tetragonal Y₂Zr₂O₅Se₂ [I4/mmm, no. 139] by r2SCAN meta-GGA => atomic volume 17 A^3/atom
monoclinic ordered CuTe₀.₅Se₁.₅ [Cc, no. 9] by r2SCAN meta-GGA => atomic volume 23 A^3/atom
tetragonal Fe₄Co₃Ir [P4/mmm, no. 123] by r2SCAN meta-GGA => atomic volume 12 A^3/atom
tetragonal RbCuMn₂Cl₇ [I4̄m2, no. 119] by r²SCAN+U => atomic volume 24 A^3/atom